Calculated properties

Y5Au2Sb (I4/mcm) | r2SCAN | DOS at the Fermi level (SOC included) 0.83 per eV per atom
Tc6PdPt (P-6m2) | r2SCAN | DOS at the Fermi level (SOC included) 0.38 per eV per atom
SrPt6Ga12 (R-3m) | r2SCAN | DOS at the Fermi level (SOC included) 0.17 per eV per atom
La8AsP3Te4 (R-3m) | r2SCAN+rVV10 | DOS at the Fermi level (SOC included) 0.44 per eV per atom
Mg2NbPt3Bi3 (Cc) | r2SCAN | DOS at the Fermi level (SOC included) 0.07 per eV per atom
CaIn4Bi2 (P2_1/c) | r2SCAN+rVV10 | DOS at the Fermi level (SOC included) 0.37 per eV per atom
Ag5Au5In (P-1) | r2SCAN | DOS at the Fermi level (SOC included) 0.28 per eV per atom
YAuAl3 (I4mm) | r2SCAN | DOS at the Fermi level (SOC included) 0.23 per eV per atom
Ba2TeBr2F (Ibam) | r2SCAN+rVV10 | DOS at the Fermi level (SOC included) 0.17 per eV per atom
Yb2Os2O7 (Imma) | r2SCAN | DOS at the Fermi level (SOC included) 0.88 per eV per atom
Ta4PtC2 (Cmcm) | r2SCAN | DOS at the Fermi level (SOC included) 0.35 per eV per atom | E_coh with spin-orbit coupling 7.88 eV/atom
Y2RhIr3P4 (P-4m2) | r2SCAN | DOS at the Fermi level (SOC included) 0.43 per eV per atom | E_coh with spin-orbit coupling 5.74 eV/atom